First-principles data

Q: What does r²SCAN give for LiAlGe (F-43m)?
A: The G is 59 GPa and the Young's modulus (Y) is 134 GPa.